Computed values

Compound, Symmetry, Case, Functional, Deformation potential constant E1 for electrons [eV]
sulvanite-type TaCu₃Te₄, -, "temperature: 600, bands: hse06, carriers: electrons, doping: 19", "strained cells' levels (r²SCAN, without spin-orbit coupling)", 2.0
MoW₃Te₂Se₆, R3m, "temperature: 600, bands: hse06, carriers: electrons, doping: 19", "strained cells' levels (r²SCAN, without spin-orbit coupling)", 1.3
Au₃Ge₅P₆, I4̄3m, "temperature: 900, bands: hse06, carriers: electrons, doping: 19", "strained cells' levels (r²SCAN, without spin-orbit coupling)", 2.0
LuAu3O6, C2/m, "temperature: 900, bands: hse06, carriers: electrons, doping: 19", "strained cells' levels (r²SCAN, without spin-orbit coupling)", 4.0